Computed values

Al6P2As3Sb (Cm), (010) surface, film thickness 6.1 Å by SCAN => electron affinity χ 4.40 eV
Ge6Si (C2/m), (100) surface, 16.3 Å film with H-terminated surfaces by DFT (PBEsol) => electron affinity χ 3.91 eV
Pb4SSeTe2 (C2/m), (010) surface, film thickness 8.8 Å by DFT (PBEsol) => electron affinity χ 3.78 eV
W2Se3S (Cm), 2D sheet, 1L by vdW-DF => electron affinity χ 3.79 eV